Simulation summary

ZnGaAl2 [P4/mmm] by r2SCAN => plasma frequency ωp 11.71 eV, RMS Fermi velocity 15.6 ×10⁵ m/s, ρλ 5.87 ×10⁻¹⁶ Ω m², lowest plasma frequency ωp 11.31 eV, maximum plasma frequency 11.90 eV, electrical resistivity times electron mean free path (ρ·λ) for transport along the best axis 5.71 ×10⁻¹⁶ Ω m²
orthorhombic Sr3In2Sn9 [Immm] by r2SCAN => plasma frequency ωp 4.06 eV, RMS Fermi velocity 6.78 ×10⁵ m/s, ρλ 21.9 ×10⁻¹⁶ Ω m², lowest plasma frequency ωp 3.30 eV, maximum plasma frequency 4.87 eV, electrical resistivity times electron mean free path (ρ·λ) for transport along the best axis 15.9 ×10⁻¹⁶ Ω m²
3R-LiTiS2 [R-3m] by r2SCAN => plasma frequency ωp 1.79 eV, RMS Fermi velocity 2.94 ×10⁵ m/s, ρλ 46.7 ×10⁻¹⁶ Ω m², lowest plasma frequency ωp 0.10 eV, maximum plasma frequency 2.19 eV, electrical resistivity times electron mean free path (ρ·λ) for transport along the best axis 31.2 ×10⁻¹⁶ Ω m²
orthorhombic Ba4Pt3Ag [Pmm2] by r2SCAN => plasma frequency ωp 2.96 eV, RMS Fermi velocity 5.88 ×10⁵ m/s, ρλ 34.3 ×10⁻¹⁶ Ω m², lowest plasma frequency ωp 2.44 eV, maximum plasma frequency 3.38 eV, electrical resistivity times electron mean free path (ρ·λ) for transport along the best axis 28.0 ×10⁻¹⁶ Ω m²
monoclinic Ba6Ge2ON [P21/c] by r²SCAN+rVV10 => plasma frequency ωp 1.90 eV, RMS Fermi velocity 2.37 ×10⁵ m/s, ρλ 34.9 ×10⁻¹⁶ Ω m², lowest plasma frequency ωp 1.80 eV, maximum plasma frequency 2.02 eV, electrical resistivity times electron mean free path (ρ·λ) for transport along the best axis 31.2 ×10⁻¹⁶ Ω m²
tetragonal CaCo2GeP [I4mm] by r2SCAN => plasma frequency ωp 3.42 eV, RMS Fermi velocity 3.79 ×10⁵ m/s, ρλ 17.0 ×10⁻¹⁶ Ω m², lowest plasma frequency ωp 3.27 eV, maximum plasma frequency 3.69 eV, electrical resistivity times electron mean free path (ρ·λ) for transport along the best axis 16.1 ×10⁻¹⁶ Ω m²
TiRhSn [P-62m] by r2SCAN => plasma frequency ωp 1.38 eV, RMS Fermi velocity 1.93 ×10⁵ m/s, ρλ 55.2 ×10⁻¹⁶ Ω m², lowest plasma frequency ωp 0.82 eV, maximum plasma frequency 2.09 eV, electrical resistivity times electron mean free path (ρ·λ) for transport along the best axis 26.6 ×10⁻¹⁶ Ω m²
Ba3PtIn2 [C2/c] by r2SCAN => plasma frequency ωp 1.98 eV, RMS Fermi velocity 2.88 ×10⁵ m/s, ρλ 41.3 ×10⁻¹⁶ Ω m², lowest plasma frequency ωp 1.27 eV, maximum plasma frequency 2.87 eV, electrical resistivity times electron mean free path (ρ·λ) for transport along the best axis 22.5 ×10⁻¹⁶ Ω m²
tetragonal Hf2Pt [I4/mmm] by r2SCAN => plasma frequency ωp 5.32 eV, RMS Fermi velocity 6.73 ×10⁵ m/s, ρλ 11.9 ×10⁻¹⁶ Ω m², lowest plasma frequency ωp 5.22 eV, maximum plasma frequency 5.37 eV, electrical resistivity times electron mean free path (ρ·λ) for transport along the best axis 11.7 ×10⁻¹⁶ Ω m²
rhombohedral Ba2IrCuGa6 [R-3m] by r2SCAN => plasma frequency ωp 2.92 eV, RMS Fermi velocity 4.07 ×10⁵ m/s, ρλ 25.2 ×10⁻¹⁶ Ω m², lowest plasma frequency ωp 2.79 eV, maximum plasma frequency 3.16 eV, electrical resistivity times electron mean free path (ρ·λ) for transport along the best axis 22.6 ×10⁻¹⁶ Ω m²
monoclinic Fe2Pd5Pt4 [P2/m] by r2SCAN => plasma frequency ωp 4.42 eV, RMS Fermi velocity 3.53 ×10⁵ m/s, ρλ 10.8 ×10⁻¹⁶ Ω m², lowest plasma frequency ωp 3.17 eV, maximum plasma frequency 6.01 eV, electrical resistivity times electron mean free path (ρ·λ) for transport along the best axis 6.10 ×10⁻¹⁶ Ω m²
orthorhombic AuIn [Pnma] by r2SCAN => plasma frequency ωp 6.89 eV, RMS Fermi velocity 11.5 ×10⁵ m/s, ρλ 12.5 ×10⁻¹⁶ Ω m², lowest plasma frequency ωp 6.02 eV, maximum plasma frequency 7.53 eV, electrical resistivity times electron mean free path (ρ·λ) for transport along the best axis 10.7 ×10⁻¹⁶ Ω m²
monoclinic Sr5PtAu [P21/m] by r2SCAN => plasma frequency ωp 1.94 eV, RMS Fermi velocity 2.76 ×10⁵ m/s, ρλ 39.0 ×10⁻¹⁶ Ω m², lowest plasma frequency ωp 1.68 eV, maximum plasma frequency 2.15 eV, electrical resistivity times electron mean free path (ρ·λ) for transport along the best axis 32.5 ×10⁻¹⁶ Ω m²
triclinic PdAg3Au8 [P-1] by r2SCAN => plasma frequency ωp 7.24 eV, RMS Fermi velocity 11.5 ×10⁵ m/s, ρλ 11.1 ×10⁻¹⁶ Ω m², lowest plasma frequency ωp 6.44 eV, maximum plasma frequency 7.91 eV, electrical resistivity times electron mean free path (ρ·λ) for transport along the best axis 9.54 ×10⁻¹⁶ Ω m²
hexagonal La3RhPdPtSn3 [P-6] by r2SCAN => plasma frequency ωp 2.69 eV, RMS Fermi velocity 4.67 ×10⁵ m/s, ρλ 33.2 ×10⁻¹⁶ Ω m², lowest plasma frequency ωp 2.30 eV, maximum plasma frequency 3.33 eV, electrical resistivity times electron mean free path (ρ·λ) for transport along the best axis 21.6 ×10⁻¹⁶ Ω m²
NbAu3 [P4/mmm] by r2SCAN => plasma frequency ωp 6.31 eV, RMS Fermi velocity 7.14 ×10⁵ m/s, ρλ 9.43 ×10⁻¹⁶ Ω m², lowest plasma frequency ωp 4.49 eV, maximum plasma frequency 7.05 eV, electrical resistivity times electron mean free path (ρ·λ) for transport along the best axis 7.71 ×10⁻¹⁶ Ω m²
tetragonal NbV2Mo3 [P4/mmm] by r2SCAN => plasma frequency ωp 7.33 eV, RMS Fermi velocity 7.15 ×10⁵ m/s, ρλ 6.95 ×10⁻¹⁶ Ω m², lowest plasma frequency ωp 6.46 eV, maximum plasma frequency 7.73 eV, electrical resistivity times electron mean free path (ρ·λ) for transport along the best axis 6.29 ×10⁻¹⁶ Ω m²
rhombohedral InHf4S8 [R-3m] by r²SCAN+rVV10 => plasma frequency ωp 2.10 eV, RMS Fermi velocity 3.67 ×10⁵ m/s, ρλ 42.5 ×10⁻¹⁶ Ω m², lowest plasma frequency ωp 0.53 eV, maximum plasma frequency 2.54 eV, electrical resistivity times electron mean free path (ρ·λ) for transport along the best axis 29.0 ×10⁻¹⁶ Ω m²
Ti3Co [Pnma] by r2SCAN => plasma frequency ωp 2.01 eV, RMS Fermi velocity 1.54 ×10⁵ m/s, ρλ 20.1 ×10⁻¹⁶ Ω m², lowest plasma frequency ωp 1.82 eV, maximum plasma frequency 2.22 eV, electrical resistivity times electron mean free path (ρ·λ) for transport along the best axis 16.7 ×10⁻¹⁶ Ω m²
orthorhombic Zr2P [Pnma] by r2SCAN => plasma frequency ωp 2.63 eV, RMS Fermi velocity 2.50 ×10⁵ m/s, ρλ 19.5 ×10⁻¹⁶ Ω m², lowest plasma frequency ωp 2.32 eV, maximum plasma frequency 3.06 eV, electrical resistivity times electron mean free path (ρ·λ) for transport along the best axis 14.8 ×10⁻¹⁶ Ω m²
tetragonal Y2Ni4RhSi3 [P-4m2] by r2SCAN => plasma frequency ωp 4.29 eV, RMS Fermi velocity 3.73 ×10⁵ m/s, ρλ 10.5 ×10⁻¹⁶ Ω m², lowest plasma frequency ωp 2.65 eV, maximum plasma frequency 4.91 eV, electrical resistivity times electron mean free path (ρ·λ) for transport along the best axis 8.29 ×10⁻¹⁶ Ω m²
monoclinic Sr3Au2P4 [C2/m] by r2SCAN => plasma frequency ωp 2.93 eV, RMS Fermi velocity 4.64 ×10⁵ m/s, ρλ 31.3 ×10⁻¹⁶ Ω m², lowest plasma frequency ωp 1.22 eV, maximum plasma frequency 4.00 eV, electrical resistivity times electron mean free path (ρ·λ) for transport along the best axis 20.4 ×10⁻¹⁶ Ω m²
hexagonal BaGaSn [P63/mmc] by r2SCAN => plasma frequency ωp 2.52 eV, RMS Fermi velocity 4.08 ×10⁵ m/s, ρλ 33.1 ×10⁻¹⁶ Ω m², lowest plasma frequency ωp 2.44 eV, maximum plasma frequency 2.68 eV, electrical resistivity times electron mean free path (ρ·λ) for transport along the best axis 32.0 ×10⁻¹⁶ Ω m²
MnPd9Pt2 [P4/mmm] by r2SCAN => plasma frequency ωp 4.85 eV, RMS Fermi velocity 3.49 ×10⁵ m/s, ρλ 9.81 ×10⁻¹⁶ Ω m², lowest plasma frequency ωp 4.28 eV, maximum plasma frequency 5.12 eV, electrical resistivity times electron mean free path (ρ·λ) for transport along the best axis 8.73 ×10⁻¹⁶ Ω m²